Calculations on a 2D sheet of SnScSbTe₄ with HSE03 (remark: doubtful) yield a VBM depth below vacuum of 5.8 eV.

Calculations on a 2D sheet of In₃Al₂GaSe₄Te₂ with PBE0@PBE yield a VBM depth below vacuum of 6.3 eV.

With rSCAN, we obtain for a sheet of BiSbSeTe2 (on the lattice of InSbSeTe2) (remark: doubtful) a VBM depth below vacuum of 5.3 eV.

Calculations on a 2D sheet of GeSb₂Se₂Te₂ (strained +1.2% along both in-plane axes) with rev-vdW-DF2 (remark: doubtful) yield a VBM depth below vacuum of 6.0 eV.

Calculations on a 2D sheet of Bi₂Sb₄Se₃Te₆ (strained +2% along both in-plane axes) with GGA-PBEsol yield a VBM depth below vacuum of 5.3 eV.

Calculations on a 2D sheet of SnSSe with GGA-PBE yield a VBM depth below vacuum of 6.1 eV.

Calculations on a 2D sheet of W₂Mo₂S₅Se₃ (uniaxially strained in-plane by +2.4%, normal to a shortest lattice vector) with optB88-vdW (remark: doubtful) yield a VBM depth below vacuum of 5.3 eV.

With LDA, we obtain for a 2D sheet of MoSeTe a VBM depth below vacuum of 5.2 eV.

Calculations on a 2D sheet of Sb₄S₃SeTe₂ (uniaxial ε = +2% along the shortest lattice translation) with GGA-PBEsol (remark: doubtful) yield a VBM depth below vacuum of 5.3 eV.

With r²SCAN, we obtain for a 2D sheet of Mo₂SSe₃ (strained +0.8% along both in-plane axes) (remark: doubtful) a VBM depth below vacuum of 5.9 eV.

Calculations on a 2D sheet of NbOBrI with HSE06 yield a VBM depth below vacuum of 6.1 eV.

With r²SCAN, we obtain for a 2D sheet of BiSbTe₃ (strained +3% along both in-plane axes) (remark: doubtful) a VBM depth below vacuum of 5.6 eV.

Calculations on a 2D sheet of WTeSe (at the lattice parameters of WTeS) with HSE06 yield a VBM depth below vacuum of 5.1 eV.

Calculations on a 2D sheet of PbO (lead monoxide) (uniaxial ε = +1% along the shortest lattice translation) with GGA-PBE yield a VBM depth below vacuum of 4.5 eV.

Calculations on a sheet of GaSbSe2Te (+3% biaxial strain in its plane) with LDA (remark: doubtful) yield a VBM depth below vacuum of 5.6 eV.

Calculations on a sheet of Sn2GeS6 with r²SCAN+D3(BJ) yield a VBM depth below vacuum of 6.9 eV.

Calculations on a 2D sheet of CdPSe₃ (strained +2% along both in-plane axes) with LDA yield a VBM depth below vacuum of 5.8 eV.

Calculations on a 2D sheet of Al₂PBr with HSE06@PBE yield a VBM depth below vacuum of 5.1 eV.

With SCAN, we obtain for a sheet of GeBi2S4 (remark: doubtful) a VBM depth below vacuum of 6.3 eV.

Calculations on a sheet of SnSb2Te4 (+1% biaxial strain in its plane) with GGA-PBEsol yield a VBM depth below vacuum of 5.0 eV.

With vdW-DF-cx, we obtain for a 2D sheet of WMoS₄ (uniaxially strained in-plane by +2%, normal to a shortest lattice vector, remaining dimensions unchanged) a VBM depth below vacuum of 5.9 eV.

Calculations on a 2D sheet of Sn₂SSe (uniaxially strained in-plane by +3.2%, normal to a shortest lattice vector) with HSE06@PBE yield a VBM depth below vacuum of 4.7 eV.

Calculations on a sheet of Sn3SSe5 (+1% biaxial strain in its plane) with HSE03 (remark: doubtful) yield a VBM depth below vacuum of 6.5 eV.

Calculations on a 2D sheet of GeBi₂Te₄ (uniaxially strained in-plane by -1%, normal to a shortest lattice vector) with revPBE (remark: doubtful) yield a VBM depth below vacuum of 4.6 eV.